{"formula": "2H-WSe2", "case": "temperature: 300, carriers: holes, doping: 19", "xc": "AMSET in r²SCAN with spin-orbit coupling", "AMSET thermopower at room temperature for 10¹⁹ cm⁻³ hole doping [μV/K]": 321}